First-principles data

At the LDA level, La3RuIr2In3 (P-62m) shows a total magnetic moment per atom of 0.00 μB/atom.
At the PBEsol level, TaRh₄In₃ (No. 59) shows an E_f of -0.46 eV/atom.
According to r²SCAN, Li₂HfAl(1 1 0) surface (No. 216) (remark: perhaps lowered by a distortion) has a γ_surf of 0.84 J m⁻².
At the rev-vdW-DF2 level, La₆GaTe₅ (No. 164) shows a total magnetic moment per atom of 0.00 μB/atom.
At the vdW-DF-cx level, TaSeBr (Pmn21) shows an exfoliation energy normalised by in-plane area of 19.0 meV/Å^2.
At the HSE06 level, Cd₂Nb₂O₇ (No. 109) shows a calculated direct gap E_g^dir of 4.00 eV.
At the r²SCAN level, K2NiF4-type Sr₂CoO₄(0 0 1) surface (remark: on (001), next to O and Sr) shows a DFT-r2SCAN reaction barrier for H₂ dissociation starting from the free molecule and clean surface of 0.35 eV, a dissociation barrier of adsorbed H₂ (r2SCAN) of 0.44 eV, a r²SCAN transition state energy for dissociative chemisorption of H₂ of 0.35 eV and a DFT-r2SCAN energy of side-by-side H₂ dissociation products of 0.17 eV.
At the HSEsol level, Au₇In₈SbSe₁₆ (No. 6) shows a volume of 29.1 A^3/atom.